Calculated properties

## Ga₆AsP₅ (C222)
DFT-r2SCAN results
longest center-to-vertex distance in the Ga coordination polyhedron: 2.426 angstrom